1. Cu6SnGa (space group No. 25): PBEsol volume per atom 13 Å^3/atom